Al on Si's site next to C on Si's site in β-Si3N4 (P63/m) (net spin 1 μB at charge 0 and 0 μB at charge -1, in a metastable form at charge -1) was studied in DFT (r2SCAN) (remark: such energies were too low in their lab check), where its vertical luminescence energy for conduction-band electron capture, initial defect charge 0 equals 2.97 eV, its vertical electron photoionization energy of the defect in charge state -1 equals 4.60 eV, its vertical optical emission energy, defect to valence band, charge -1 before capture equals 0.38 eV and its E_abs for hole photoemission to the valence band from q = 0 (vertical) equals 2.02 eV.

An In atom (bonded to 5 O; 3.80 Å from the defect) at an O vacancy (charge +2; the missing O was bonded to 1 In and 3 Zn; nearest metals In at 1.9 Å, Zn at 2.2 Å, Zn at 2.6 Å, Zn at 3.0 Å and Zn at 3.3 Å) in amorphous In-Zn oxide (In:Zn = 1:1) was studied in HSE06 on r2SCAN geometries (remark: such values missed their lab check, which had only other elements; a learned potential made the glass; includes a lasting rearrangement of the glass; the sign means little, as η is near 1), where its C_Q (e²qQ/h) of ¹¹⁵In equals -249 MHz.

The etch step (*Ge)2(*SiH)Ge• + CH3Cl(g) → (*Ge)2(*SiH)GeCl + CH3(g) (the dangling bond taking Cl from CH3Cl) on H-terminated Si₀.₅Ge₀.₅(100)-(2×1) with one H per dimer atom (1.22 nm² surface cell) was studied in transition-state theory on rev-vdW-DF2//r2SCAN+rVV10 (remark: r2SCAN+rVV10 missed its lab check on barriers; one random arrangement of the alloy; semilocal DFT tends to lower or remove radicals' barriers), where its base-10 logarithm of the reaction rate in s⁻¹ per unoccupied site, starting from the gaseous reactant at 1 Torr and 25 °C equals 0.4, its base-10 logarithm of the reaction rate in s⁻¹ per unoccupied site, starting from the gaseous reactant at 1 Torr and 250 °C equals 1.9, its base-10 logarithm of the reaction rate in s⁻¹ per unoccupied site, starting from the gaseous reactant at 1 Torr and 600 °C equals 2.9, its log10 of the rate constant in s⁻¹ for reaction from the adsorbed state at 25 °C equals 6.2, its log10 of the rate constant in s⁻¹ for reaction from the adsorbed state at 250 °C equals 9.0 and its log10 of the rate constant in s⁻¹ for reaction from the adsorbed state at 600 °C equals 10.6.

Within LAK on r2SCAN geometries, Zn2SnO4 (P4122) with Sb on 25% of the Sn sites (3.1×10²¹ cm⁻³) (periodic array of neutral dopants, at the undoped r2SCAN lattice, no spin-orbit coupling) (remark: not checked against measurements) is found to have an E_F − E_C of 1.776 eV.